## gaseous SnCl2I2, name: dichlorodiiodotin
r2SCAN-D4//ωB97X-D3(BJ) results
remark: not checked against measurements; probably a little low, as the bonds to iodine come out too short
vertical electron affinity EA_v: 1.70 eV
vertical detachment energy of the anion: 3.39 eV

## gaseous RuI2, name: ruthenium diiodide
r2SCAN-D4//ωB97X-D3(BJ) results
remark: not checked against measurements; probably a little low, as the bonds to iodine come out too short
vertical electron affinity EA_v: 2.67 eV
vertical detachment energy of the anion: 2.74 eV

## gaseous WCp(CO)(NO), name: carbonyl(cyclopentadienyl)(nitrosyl)tungsten
B2GP-PLYP-D3(BJ)//ωB97X-D3(BJ) results
remark: not checked against measurements; a ground state's spin is unsure; spin-contaminated
vertical electron affinity EA_v: 1.05 eV
EA_ad: 1.32 eV

## gaseous ZrO, name: zirconium monoxide
B2GP-PLYP-D3(BJ)//ωB97X-D3(BJ) results
remark: not checked against measurements; a ground state's spin is unsure
vertical electron affinity EA_v: 1.00 eV
EA_ad: 1.08 eV

## gaseous VBr4, name: vanadium tetrabromide
ωB97M-V//ωB97X-D3(BJ) results
remark: not checked against measurements; unsure, as CCSD(T) disagrees
vertical electron affinity EA_v: 3.92 eV
EA_ad: 4.38 eV
vertical detachment energy of the anion: 4.72 eV

## gaseous HfS, name: hafnium monosulfide
ωB97M-V//ωB97X-D3(BJ) results
remark: not checked against measurements; includes a large, rough spin-orbit shift
vertical electron affinity EA_v: 1.04 eV
EA_ad: 1.14 eV
vertical detachment energy of the anion: 1.30 eV

## gaseous Ni(CO)2(PF3), name: dicarbonyl(trifluorophosphine)nickel
r2SCAN-D4//ωB97X-D3(BJ) results
remark: not checked against measurements
vertical electron affinity EA_v: 1.30 eV
EA_ad: 1.65 eV
vertical detachment energy of the anion: 1.79 eV

## gaseous BCl2I, name: dichloroiodoborane
CCSD(T)//ωB97X-D3(BJ) results
remark: not checked against measurements
vertical electron affinity EA_v: 0.20 eV
EA_ad: 0.83 eV
vertical detachment energy of the anion: 1.83 eV

## gaseous AlBrI2, name: bromodiiodoaluminium
CCSD(T)//ωB97X-D3(BJ) results
remark: not checked against measurements
vertical electron affinity EA_v: 0.30 eV
EA_ad: 1.67 eV
vertical detachment energy of the anion: 2.64 eV

## gaseous CF3NO, name: trifluoronitrosomethane
r2SCAN-D4//ωB97X-D3(BJ) results
remark: not checked against measurements
vertical electron affinity EA_v: 0.97 eV
vertical detachment energy of the anion: 2.73 eV

## gaseous TaBr, name: tantalum monobromide
B2GP-PLYP-D3(BJ)//ωB97X-D3(BJ) results
remark: not checked against measurements; a ground state's spin is unsure; spin-contaminated; not a one-electron transition, so may not be a spectrum's first strong band
vertical electron affinity EA_v: 1.16 eV

## gaseous WS, name: tungsten monosulfide
PBE0-D3(BJ)//ωB97X-D3(BJ) results
remark: not checked against measurements; a ground state's spin is unsure
vertical electron affinity EA_v: 1.51 eV
EA_ad: 1.63 eV
vertical detachment energy of the anion: 1.75 eV